Simulation summary

crystal	symmetry	system	method	remark	theoretical band-gap energy [eV]	observed
Ta2MoO8	Cmm2	at 15 GPa	HSE06@PBE	-	3.14	-
CuHSe	#40	-	B3PW91	-	1.87	-
PbCd₄Se₅	#44	uniaxially strained by -1.5% along [001]	DFT (PBEsol)	-	1.23	-
BeFe₂Si	#225	-	OFR2	-	0.00	-
Y₃FeAl₅	#189	-	HSE06 hybrid DFT	not the ground state	0.00	-
HfTaSe4	P-3m1	-	r2SCAN+rVV10	-	0.00	-
Mg₂Cd₅STe₆	#8	uniaxially strained by +2% along [010]	HSE06 hybrid DFT	-	1.81	-
BeCN₂	#122	-0.75% (001) biaxial strain	GLLB-SC	-	6.85	-
Zr8Cu2FeNi	P422	-	DFT-LDA	-	0.00	-
AgLi₂AcBi₂	#164	fixed NaLi₂AcBi₂ cell	HSE06 hybrid DFT	-	0.55	-
zinc-blende BeS	-	-1% (001) biaxial strain	HSE06 hybrid DFT	-	3.96	unstrained BeS (F-43m): band gap 5.5 eV
MnFe	#187	P-6m2-type order, 64% pairs of dissimilar atoms	rev-vdW-DF2	-	0.00	-
Fe₂TeSeS₂	#6	12 GPa	HSE06 hybrid DFT	doubtful	0.46	-
KBrI₆	#12	-	B1WC	-	1.93	-
GeH₂ClI	#33	-	DFT-LDA	-	3.34	-
Cu₂TiO₄	#227	fixed Fe₂TiO₄ cell	optB88-vdW	-	0.00	-